At the r²SCAN+rVV10 level, a Ga atom (bonded to 3 C, and to N of the surface) of intact adsorbed GaEt3 on clean (10-10) surface of AlN (coverage = 1.08/nm2) (remark: at best metastable, as a reacted form is lower) shows a shortest Ga-C bond distance of 1.98 Å, a largest bonded Ga–C distance of 2.31 Å, a bond length between adsorbate Ga and surface N of 1.97 Å and a perpendicular height above the outermost heavy atom of the adsorbate-free substrate of 2.0 Å. According to r²SCAN, C diffusion along the Σ5 (001) twist grain boundary in bcc Mo (remark: this method missed its lab check) has an energy penalty for substitutional occupancy by C relative to its most stable state there of 2.29 eV and an energy of the C interstitial relative to the lowest-energy C configuration there of 0.00 eV. At the HSE level, a gold substitutional (Au(C)) in cubic diamond (C) (charge +1, spin 1, about C3v symmetry, nucleus: C with 3 C at 1.50 Å and 1 Au at 1.90 Å, 1.9 Å from the atom with the most spin) shows a smallest-magnitude principal value of the ¹³C hyperfine tensor of -2.03 MHz, a ¹³C hyperfine tensor eigenvalue with the second-largest absolute value of -2.03 MHz, a ¹³C hyperfine principal value A_zz (largest in magnitude) of -6.93 MHz and a core polarisation term of the ¹³C isotropic HFCC of 1.30 MHz. According to r²SCAN on HSE06 geometries, substitutional zinc on the gallium site paired with substitutional carbon on the oxygen site (Zn(Ga)–C(O)) in beta-Ga2O3 (charge 0, spin 1/2, on the Ga site with 4 O at a mean 1.84 Å and the O site with 3 Ga at a mean 1.87 Å, about C1 symmetry, nucleus: Ga with 4 O at 1.92 to 2.18 Å and 1 C at 2.00 Å, 2.0 Å from the atom with the most spin) has a nuclear quadrupole coupling constant (NQCC) of gallium-69 of -41.2 MHz and a Voronoi atomic spin population ρ of 0.001 electrons. According to LC-ωPBE-D3(BJ)/SMD//B3LYP-D4, Si-N bond breaking by H2O (NH3-assisted, aqueous, Si3N4 cluster model Si(NHSiH3)2(NH2)-NH2) (explicit solvation by 3 further H2O, 1 mol dm⁻³ etchant, by an associative mechanism) (remark: this method missed its lab check; ωB97M-V's Si-N barriers are far below those from measured etch rates) has a ΔG‡ at 25 °C (maximum rise in G from the reactants or any prior minimum) of 67.0 kJ mol⁻¹ and a base-10 logarithm of the per-bond Eyring rate in s⁻¹ at 25 °C and an etchant concentration of 1 mol L⁻¹ of 1.1. According to r²SCAN+rVV10, the band of the O-H stretch of hydrogen-bonded OH bonded to Si (2 modes per cell) at the reacting site before the step Hf-O-H* + SiH(NMe2)3 → Hf-O-SiH(NMe2)2* + HNMe2 (earlier: HfCl4 binds at O-H and loses Cl as HCl, then H2O replaces the grafted group's Cl with OH, releasing HCl (three times)) on (101) surface of α-cristobalite SiO2 with 4.9 Q³ silanols/nm² (simulation cell of 1.6 nm²) (remark: not checked against measurements) has a per-cell infrared absorption intensity for light polarized normal to the surface of 440 km/mol. At the r²SCAN level, an O atom (bonded to 3 In; 2.96 Å from the defect) at interstitial H (charge -1; as H on metal; nearest metals In at 1.9 Å, In at 2.0 Å, In at 2.9 Å, In at 3.3 Å and In at 3.4 Å) in glassy In2O3 (remark: not checked against measurements; a learned potential made the glass; the structure isn't a minimum in HSE06; usually not the lowest form at this charge; without the cell's charged background, about 0.2 eV higher per unit of positive charge; with the core hole its sign may differ) shows an O 1s XPS binding energy shift (initial-state approximation) referenced to the mean of all O sites in the defect-free film of -0.64 eV and an initial-state contribution to the O 1s binding energy shift, referenced to the same atom with no defect present of -0.15 eV. According to GGA-PBEsol, an isolated Al adatom on Al(111) with 0.25 ML of Cr substituted into the surface layer (remark: the same calculation in r2SCAN+rVV10 missed its lab check on metal adatoms; the added element's arrangement is assumed) has an adatom adsorption energy, E_ads = E(slab+atom) − E(slab) − E(atom) of -2.943 eV. According to HSE, substitutional tungsten on the indium site paired with substitutional nitrogen on the oxygen site (W(In)–N(O)) in monoclinic ZnGaInO4 [P2/m] (Ga and Zn ordered in rows, charge +1, spin 1/2, on the In site with 6 O at a mean 2.19 Å and the O site with 1 Ga and 3 In at a mean 2.15 Å, about Cs symmetry, nucleus: Zn with 4 O at 1.96 to 2.02 Å, 3.64 Å from the atom with the most spin, mean of 2 alike) (remark: sensitive to the k-mesh; the isotropic part lacks core polarization) has a ⁶⁷Zn isotropic hyperfine interaction A_iso of 3.62 MHz and an axial component (A∥ − A_iso)/2 of the ⁶⁷Zn hyperfine tensor of 0.26 MHz. According to r²SCAN on HSE06 geometries, substitutional fluorine on the oxygen site paired with substitutional boron on the magnesium site (F(O)–B(Mg)) in MgO (charge -1, spin 1/2, about Cs symmetry, nucleus: O with 5 Mg at 1.98 to 2.06 Å, 3.24 Å from the atom with the most spin) (remark: in a test radical the isotropic part was over 25% off the all-electron value) has a ¹⁷O A_iso of -9.31 MHz and a ¹⁷O dipolar hyperfine coupling T (A∥ = a_iso + 2T) of -1.46 MHz. At the r²SCAN level, MgZnO2 (Pmc2₁) with 3.12% Nb on the Zn site, 6.6×10²⁰ Nb atoms/cm³ (non-SOC calculation, ordered alloy host at its undoped r2SCAN lattice constants, periodic neutral impurity array) (remark: not checked against measurements; one dopant per cell can't show mixed charge states) shows a free-electron density normalized to the dopant density (n/N_dop) of 1. At the r²SCAN level, an O atom (bonded to 1 In and 2 Ga at 1.79 to 2.12 Å) (the higher in coupling of 2 such) in amorphous In-Ga-Zn-O (In:Ga:Zn = 3:2:1) (pristine, quenched model 4) (remark: such values missed their lab check; a learned potential made the glass) shows a NQCC C_Q for ¹⁷O of 6.46 MHz and a quadrupolar asymmetry parameter η_Q of 0.21. At the PBEsol ΔSCF on r²SCAN+rVV10 geometries level, a surface Hf atom (bonded to 4 O, and to Cl of the adsorbate; 0.9 Å below the adsorbate-free surface's top heavy atom) beside intact adsorbed SiMe3Cl on pristine (001) facet of m-HfO2 (coverage = 0.95/nm2) (remark: its lab check passed, but had no case like this; the surface is metastable, as it has a lower form; its calibration, in a metal, may not carry over; at best metastable, as a reacted form is lower; a bond of the surface opens; less sure for a transition metal in a compound) shows a Hf 4f7/2 core-level binding energy (CLBE, from the surface's pre-adsorption vacuum level, aligned to one measured peak) of 22.02 eV. According to HSE06 on r²SCAN geometries, a Ga atom (bonded to 4 O; 1.94 Å from the defect) at an O vacancy (charge +2; the missing O was bonded to 2 Ga and 2 Zn; nearest metals Ga at 1.9 Å, Zn at 2.4 Å, Ga at 2.4 Å, Zn at 2.5 Å and Zn at 3.6 Å) in amorphous In-Ga-Zn-O (In:Ga:Zn = 2:1:3) (remark: such values missed their lab check; a learned potential made the glass; includes a lasting rearrangement of the glass) has a ⁷¹Ga quadrupole coupling constant (C_Q) of 28.0 MHz. According to PBEsol on r²SCAN+rVV10 geometries, a short-circuited metal-insulator-metal stack (metal: Pt(111), insulator: wurtzite Al0.67Sc0.33N(0001)) (8 cation planes thick, ordered alloy with zigzag chains of the rarer cation, fcc Pt strained to fit the film, abrupt single-domain model, with Sc in place of all the outermost cations at its top interface, polarized toward the top interface) (remark: not checked against measurements; a band edge may be pinned at the Fermi level) has an internal electric field along the film normal (positive along the polarization) of 5.7 MV/cm. At the HSE06 on r²SCAN geometries level, an O atom (bonded to 4 In; 2.43 Å from the defect) at an O vacancy holding one H (charge -1; as H on metal; the missing O was bonded to 4 In; nearest metals In at 1.8 Å, In at 1.9 Å, In at 2.1 Å, In at 2.8 Å and Ga at 3.7 Å) in amorphous In-Ga-Zn oxide (In:Ga:Zn = 5:1:3) (remark: such values missed their lab check; a learned potential made the glass; it may ionize in a larger cell; metals trap two of the electrons, and in HSE06 such forms are almost never as stable as charge +1) shows a NQCC C_Q for ¹⁷O of 2.75 MHz. At the r²SCAN level, an O atom (bonded to 1 In and 3 Zn at 1.94 to 2.20 Å) in amorphous ternary oxide containing indium and zinc in a mole ratio of 1 to 3 (pristine, quenched model 5) (remark: such values missed their lab check; a learned potential made the glass) shows a NQCC C_Q for ¹⁷O of 2.45 MHz and a quadrupolar asymmetry parameter η_Q of 0.69. According to DD-PBE0 on HSE06 geometries, Sc on Hf's site next to Sr on Hf's site in HfZrO4 [Pc] (polar orthorhombic phase, Hf and Zr in alternate (001) planes, charge 0, spin 1/2, about C1 symmetry, nucleus: Zr with 7 O at 2.01 to 2.29 Å, 4.04 Å from the atom with the most spin) (remark: a lower, rearranged state exists; the isotropic part is numerically unsure by about 3 MHz; the isotropic part lacks core polarization) has an isotropic hyperfine parameter a for zirconium-91 of -19.0 MHz. According to HSE06-D3(BJ)//r²SCAN+rVV10, the reaction O-H* + ZrCl4 → O-ZrCl3* + HCl (first ligand exchange) on chlorinated α-Al2O3(0001) surface: 5.1 terminal Cl per nm², 5.1 bridging OH per nm² (simulation cell of area 1.37 nm²) has a calculated thin-slab band gap including surface states before the reaction of 6.88 eV, a position of the slab's highest filled level on the vacuum scale prior to the reaction step of -9.46 eV, an energy of the slab's lowest unoccupied state relative to the vacuum level before reaction of -2.58 eV, a calculated electronic gap of the thin slab model with its surface states following the reaction and release of any volatile product of 4.40 eV, a slab HOMO energy vs. vacuum after reaction (any gas-phase product removed) of -8.53 eV and a lowest unoccupied orbital energy of the slab on the vacuum scale after the step, once any gaseous product has left of -4.13 eV. According to harmonic transition-state theory on RPBE//rev-vdW-DF2, Si2H6* → SiH3SiH2* + H* on Co/Si-terminated CoSi(100) with 0.6 iPr-dad per nm² (1.56 nm² cell, iPr-dad: 1,4-diisopropyl-1,4-diazabutadiene) (remark: it may split as it lands) has a 200 °C forward rate constant, log10(k/s⁻¹) of 10.1, a 300 °C forward rate constant, log10(k/s⁻¹) of 10.6 and a 400 °C forward rate constant, log10(k/s⁻¹) of 10.9. According to r²SCAN molecular dynamics, the recoil ejection of Sr from the surface of bare tetragonal SrTiO3(001), TiO2-ended (Sr sitting 1.85 Å below the top atom, 12-fold coordinated to substrate O, one run after a 21.69 eV kick straight out along the normal, lateral cell area 1.21 nm², 0 K) has a PE gain (t = 139.5 fs) of 15.95 eV, a PE gain (t = 160.5 fs) of 15.49 eV and a PE gain (t = 184.5 fs) of 14.79 eV. According to rev-vdW-DF2, an ordered monolayer of the sulfonic acid C12H26O3S (R-SO3H → RSO3* + ½ H2, R = dodecyl) on bare Au(111) (4.58 molecules per nm², 1 per cell) (remark: this kind of calculation missed its lab check; without the herringbone reconstruction) has a monolayer thickness d between the uppermost atoms of the uncoated substrate and of the molecules, neglecting H of 15.3 Å. According to PBE0-D3(BJ)//ωB97X-D3(BJ), gaseous PtCpMe3 (name: (cyclopentadienyl)trimethylplatinum) (remark: not checked against measurements) has an IE_v of 7.86 eV, an AIE of 7.57 eV, an electron affinity (adiabatic, anion rearranged) of 0.31 eV and a vertical detachment energy (VDE) of the structurally rearranged anion of 2.70 eV. According to rev-vdW-DF2, the surface dissociation step CH3C(C)CH3* + * → CH3C(C)CH2* + H* on Al/Ru-terminated RuAl(110) (remark: not checked against measurements) has a surface reaction energy ΔE, each adsorbate in its own cell of -0.29 eV.